{"formula": "Tl2CaSe2", "sg": "R-3m", "xc": "r²SCAN+rVV10", "CBM effective mass [mₑ]": 1.00}
{"formula": "Ta2H7SiAs3O18", "sg": "P1", "case": "start: HSE06", "xc": "G0W0 from HSE06", "minimum direct energy gap Eg from HSE06-based G₀W₀ [eV]": 7.06, "Eg^dir − Eg (HSE06+G0W0) [eV]": 0.01}
{"formula": "cubic perovskite rubidium magnesium hydride", "case": "temperature: 300, carriers: holes, doping: 19", "xc": "r²SCAN", "hole deformation potential Ξh [eV]": 0.6, "ε∞ (AMSET input)": 3.4, "total (electronic + ionic) dielectric constant passed to AMSET": 8.9, "effective polar-optical-phonon (POP) energy [meV]": 122, "P-wave modulus M as provided to AMSET [GPa]": 81}
{"formula": "orthorhombic Pt₂PdZnO₆", "sg": "No. 65", "xc": "r²SCAN", "mean atomic volume [Å^3/atom]": 11.1}
{"formula": "monoclinic SnN₂H₆Br₂", "sg": "No. 12", "xc": "r²SCAN+rVV10", "mean atomic volume [Å^3/atom]": 14.9}
{"formula": "Li2ReRu2Rh3", "sg": "P3m1", "xc": "r²SCAN", "enthalpy of formation [eV/atom]": -0.08}
{"formula": "orthorhombic Zr₃C₂", "sg": "No. 70", "xc": "PBEsol, at 300 K with vibrations", "PBEsol volume at room temperature including vibrational effects [Å^3/atom]": 15.40}
{"formula": "Hf4Ta3H", "sg": "I-4m2", "xc": "r²SCAN", "magnetic moment per atom [μ_B/atom]": 0.00}
{"formula": "hexagonal potassium iodide (KI)", "sg": "No. 194", "xc": "a symmetry test for piezoelectricity", "magnitude of the longitudinal piezoelectric coefficient d33 along c [pC/N]": 0.0, "largest squared coupling factor of the longitudinal thickness mode [%]": 0.0, "piezoelectric charge coefficient d33 along the direction of its maximum [pC/N]": 0.0, "maximum longitudinal piezoelectric stress coefficient [C/m²]": 0.00, "maximum effective transverse piezoelectric coefficient e31,f [C/m²]": 0.00, "maximum longitudinal piezoelectric voltage coefficient [mV m/N]": 0}
{"formula": "Pb(IO3)F", "sg": "Pca21", "xc": "r²SCAN+rVV10", "mean atomic volume [Å^3/atom]": 15.6}
{"formula": "RbNaS", "sg": "P4/nmm", "xc": "r²SCAN+rVV10", "computed smallest direct band-gap energy Eg,dir [eV]": 3.05}
{"formula": "rhombohedral Li₃OF", "sg": "No. 166", "xc": "r²SCAN", "magnetic moment per atom [μ_B/atom]": 0.00}